| Compound | Space group | experimental value | Theory | ε(0) |
|---|---|---|---|---|
| LiTlSe | P4/nmm | - | DFT (LDA) | 30.5 |
| KNa2BeF5 | I4/mcm | - | DFT-r2SCAN | 6.6 |
| Zr3SnO8 | P2 | - | DFT-r2SCAN | 22.2 |
| PtPS | P21/c | - | DFT-r2SCAN | 13.8 |
| CsPbClF2 | P4mm | - | r2SCAN+rVV10 | 17.4 |
| K2AgBi | Cmcm | - | r2SCAN+rVV10 | 11.6 |
| HgHfF6 | R-3 | - | DFT-r2SCAN | 8.6 |
| Bi2WO6 (bismuth tungstate) | Fmm2 | Bi2WO6 (russellite, Pca21): static permittivity = 60 (298 K) | DFT-HSE06 | 31.5 |
| Sc2Cr3O12 (scandium chromate) | Ia-3d | - | DFT-r2SCAN | 12.9 |
| GaAlAs2 | R3m | - | r2SCAN+rVV10 | 11.6 |
| Rb2NiTe2 | Immm | - | DFT-r2SCAN | 9.5 |
| WMo2Te2O15 | Cc | - | DFT-r2SCAN | 30.7 |
| PbBi2S4 | R-3m | - | DFT-r2SCAN | 72.7 |
| GaSbO3 | Pc | - | DFT-r2SCAN | 18.6 |
| LuAgCdSe3 | Imm2 | - | r2SCAN+rVV10 | 25.0 |
| KNa2Ag3P2 | R-3m | - | DFT-r2SCAN | 16.4 |
| SrAg2I4 | I422 | - | r2SCAN+rVV10 | 10.5 |
| forsterite (magnesium orthosilicate) | Pnma | static permittivity = 6.22 (forsterite, 298 K) | DFT-HSE06 | 7.1 |
| Na3VO4 (sodium orthovanadate) | P21 | - | DFT-r2SCAN | 6.9 |
| K2BeZnAs2 | Pmmn | - | r2SCAN+rVV10 | 9.8 |
| LiAu(OH)2 | Ibam | - | r2SCAN+D4 | 6.3 |
| TlTaBr5Cl3 | P1 | - | r2SCAN+rVV10 | 27.3 |
| CdAu2Se4 | P-4 | - | r2SCAN+rVV10 | 13.9 |
| K3AgCl4 | R3m | - | r2SCAN+rVV10 | 4.8 |